At the r2SCAN+rVV10 level, the reaction O-H* + O-WF5* → (O)2WF4* + HF (later ligand exchange; following O-H* + WF6 → O-WF5* + HF; the grafted W is bonded to one O of the surface) on α-cristobalite SiO2(101) surface with a single-silanol density of 4.9 nm⁻² (1.63 nm² cell) shows a Bader charge of the reacting O atom at the transition state of -1.42 e, a Bader charge of the reacting H atom at the transition state of 0.74 e, a Bader charge of the reacting W atom at the transition state of 3.40 e and a Bader charge of the reacting F atom at the transition state of -0.74 e.